DFT results

BaScF5 in C2/c
functional: r²SCAN
magnitude of e²qQ/h at the Sc site: 20.8 MHz
highest nuclear quadrupole resonance frequency of scandium: 4.06 MHz

Ca2Ag15In2 in R-3m
functional: r²SCAN
magnitude of e²qQ/h at the In site: 128 MHz
highest nuclear quadrupole resonance frequency of indium: 21.4 MHz

Li₂BeI₄ in I4̄2m, tetragonal
functional: r2SCAN+rVV10
magnitude of e²qQ/h at the Be site: 0.015 MHz
highest nuclear quadrupole resonance frequency of beryllium: 0.007 MHz
Vzz at the I nucleus: 24.3 ×10²¹ V/m²
electric field gradient asymmetry η at the iodine nucleus: 0.55
magnitude of e²qQ/h at the I site: 404 MHz
highest nuclear quadrupole resonance frequency of iodine: 115 MHz

NbPt6In in P4/mmm
functional: r²SCAN
magnitude of e²qQ/h at the In site: 50.3 MHz
highest nuclear quadrupole resonance frequency of indium: 8.39 MHz